Within PW91+SOC, NaCl-type RbBr (at 1 GPa) is found to have a directionally averaged hole effective mass (harmonic mean) of 1.266 mₑ.

Within GGA-PBE, orthorhombic GeSiO$_4$ (Cmmm) is found to have a directionally averaged hole effective mass (harmonic mean) of 1.319 mₑ.

trigonal ScGe$_2$SbTe$_5$ (P3m1) was studied in rev-vdW-DF2, where its directionally averaged hole effective mass (harmonic mean) equals 0.108 mₑ.

rhombohedral magnesium cadmium sulfide (MgCdS$_2$) (R-3m) (+1.5% biaxial strain in the (0001) plane, other dimensions held) was studied in DFT-LDA, where its directionally averaged hole effective mass (harmonic mean) equals 0.664 mₑ, its strain energy equals 5.027 meV atom⁻¹ and its ⟨σ$_∥$⟩ (tension positive) equals 2.823 GPa.

Within r2SCAN meta-GGA, monoclinic ZrSiO$_4$ (P2$_1$/c) (remark: doubtful) is found to have a directionally averaged hole effective mass (harmonic mean) of 2.252 mₑ.

MgZnTe2 (P3m1) (+2.4% biaxial strain in the (0001) plane, other dimensions held) was studied in DFT-LDA, where its directionally averaged hole effective mass (harmonic mean) equals 0.295 mₑ, its strain energy equals 10.87 meV atom⁻¹ and its ⟨σ$_∥$⟩ (tension positive) equals 2.266 GPa.

3R-MoSSe (R3m) (+2% uniaxial strain along [11-20], other dimensions held) was studied in rev-vdW-DF2, where its directionally averaged hole effective mass (harmonic mean) equals 0.806 mₑ, its strain energy equals 4.481 meV atom⁻¹ and its uniaxial stress σ (positive in tension) equals 3.618 GPa.

Within GGA-PBE, BaSnP2O8 (C2/m) (+0.8% uniaxial strain along [001]) (remark: doubtful) is found to have a directionally averaged hole effective mass (harmonic mean) of 2.455 mₑ.

Within DFT-LDA, LiInSe2 (I4/mcm) is found to have a directionally averaged hole effective mass (harmonic mean) of 0.530 mₑ.

Within PBE+D3(BJ), monoclinic HfZr$_3$S$_2$Se$_6$ (Pm) (remark: doubtful: the gap is so narrow that the bands may be inverted) is found to have a directionally averaged hole effective mass (harmonic mean) of 0.303 mₑ.

Within vdW-DF-C09, rhombohedral lithium lanthanum bromide (LiLaBr$_4$) (R-3m) is found to have a directionally averaged hole effective mass (harmonic mean) of 1.552 mₑ.

Within GGA-PBE, monoclinic Si$_2$GeO$_6$ (C2) (+0.5% uniaxial strain along [010]) (remark: doubtful) is found to have a directionally averaged hole effective mass (harmonic mean) of 3.585 mₑ.

Within GGA-PBEsol, cubic calcium titanium manganese oxide (Ca$_2$TiMnO$_6$) (Fm-3m) (on the lattice of Sr2TiMnO6) is found to have a directionally averaged hole effective mass (harmonic mean) of 2.728 mₑ and a largest single-site spin moment (m$_{max}$) of 2.329 μB.

Within GGA-PBEsol, trigonal SrGaGeH (P3m1) is found to have a directionally averaged hole effective mass (harmonic mean) of 0.214 mₑ, a Voigt–Reuss–Hill shear modulus of 42.74 GPa, a Young's modulus (Voigt–Reuss–Hill average) of 100.9 GPa, an elastic stiffness constant C$_{11}$ of 141.9 GPa and an elastic stiffness constant C$_{12}$ of 33.04 GPa.

Within GGA-PBEsol, rhombohedral magnesium cadmium zinc oxide (Mg$_2$CdZn$_2$O$_5$) (R3m) (+3% uniaxial strain along [0001]) is found to have a directionally averaged hole effective mass (harmonic mean) of 0.660 mₑ, a strain energy of 6.129 meV atom⁻¹ and a uniaxial stress σ (positive in tension) of 5.419 GPa.

Within GGA-PBE, rhombohedral scandium copper fluoride (ScCuF$_4$) (R-3m) (remark: doubtful) is found to have a directionally averaged hole effective mass (harmonic mean) of 6.441 mₑ.

Within GGA-PBEsol, orthorhombic Ag$_2$Sc$_2$TeSe$_3$ (Fmm2) is found to have a directionally averaged hole effective mass (harmonic mean) of 0.756 mₑ, a Voigt–Reuss–Hill shear modulus of 6.20 GPa, a Young's modulus (Voigt–Reuss–Hill average) of 17.88 GPa, a Poisson's ratio (Hill) of 0.443 and a v$_L$ (polycrystal) of 3.487 km/s.

Within r²SCAN+D4, cubic GaN (+2% biaxial strain in the (110) plane) is found to have a directionally averaged hole effective mass (harmonic mean) of 0.368 mₑ, a strain energy of 11.65 meV atom⁻¹ and a ⟨σ$_∥$⟩ (tension positive) of 8.149 GPa. In the lab, unstrained GaN (zincblende, wurtzite) shows a hole mass of 0.6 m_e (300 K).

InGaAl2O6 (#155) (R32 order with 100% unlike pairs) was studied in PBEsol+D3(BJ) (remark: doubtful), where its directionally averaged hole effective mass (harmonic mean) equals 2.946 mₑ.

orthorhombic K$_2$SeOF$_4$ (Cmcm) was studied in SCAN, where its directionally averaged hole effective mass (harmonic mean) equals 6.350 mₑ.

Within rSCAN, rhombohedral scandium lanthanum indium oxide (ScLa$_2$InO$_6$) (R3) (remark: doubtful) is found to have a directionally averaged hole effective mass (harmonic mean) of 1.552 mₑ.

LaSc2S4I (P4/mmm) was studied in DFT-LDA, where its directionally averaged hole effective mass (harmonic mean) equals 0.527 mₑ, its Voigt–Reuss–Hill shear modulus equals 14.82 GPa, its Young's modulus (Voigt–Reuss–Hill average) equals 41.04 GPa, its elastic stiffness constant C$_{11}$ equals 94.87 GPa and its elastic stiffness constant C$_{12}$ equals 63.11 GPa.

tetragonal Ge$_2$HfTiO$_6$ (I4mm) (at 6 GPa) was studied in r2SCAN meta-GGA, where its directionally averaged hole effective mass (harmonic mean) equals 0.628 mₑ.

Within r2SCAN meta-GGA, cubic lead titanium oxide (PbTiO$_3$) (Pm-3m) (on the lattice of PbSnO3) (remark: doubtful) is found to have a directionally averaged hole effective mass (harmonic mean) of 0.519 mₑ.

orthorhombic HfPN$_3$ (Amm2) was studied in GLLB-SC (remark: doubtful), where its directionally averaged hole effective mass (harmonic mean) equals 0.986 mₑ.

Mg2TiGeO6 (R3) (-0.5% biaxial strain in the (0001) plane) was studied in BLYP, where its directionally averaged hole effective mass (harmonic mean) equals 1.562 mₑ.

Within mBJ, tetragonal Ba$_3$Sn$_2$ intermetallic (P4$_3$2$_1$2) is found to have a directionally averaged hole effective mass (harmonic mean) of 0.872 mₑ.

Within GGA-PBE, trigonal cadmium mercury beryllium telluride (CdHgBeTe$_3$) (P3m1) (-0.75% uniaxial strain along [1-100]) is found to have a directionally averaged hole effective mass (harmonic mean) of 0.128 mₑ, a strain energy of 0.237 meV atom⁻¹ and a uniaxial stress σ (positive in tension) of -0.303 GPa.

Within GGA-PBEsol, orthorhombic HfGe$_2$SiO$_8$ (Cmmm) is found to have a directionally averaged hole effective mass (harmonic mean) of 1.681 mₑ, a Voigt–Reuss–Hill shear modulus of 133.3 GPa, a Young's modulus (Voigt–Reuss–Hill average) of 336.5 GPa, a Poisson's ratio (Hill) of 0.263 and a v$_L$ (polycrystal) of 7.795 km/s.

tetragonal lithium aluminum oxide (LiAlO$_2$) (P4$_1$2$_1$2) (+1.6% biaxial strain in the (001) plane, other dimensions held) was studied in r2SCAN meta-GGA, where its directionally averaged hole effective mass (harmonic mean) equals 2.632 mₑ.

Ca4P2O (I4/mmm) (+1.5% biaxial strain in the (110) plane) was studied in DFT-LDA, where its directionally averaged hole effective mass (harmonic mean) equals 0.399 mₑ, its strain energy equals 3.897 meV atom⁻¹ and its ⟨σ$_∥$⟩ (tension positive) equals 2.082 GPa.

Within r2SCAN meta-GGA, Pb3STe2 (I4/mmm) (+0.8% biaxial strain in the (001) plane) is found to have a directionally averaged hole effective mass (harmonic mean) of 0.154 mₑ, a strain energy of 1.482 meV atom⁻¹ and a ⟨σ$_∥$⟩ (tension positive) of 0.931 GPa.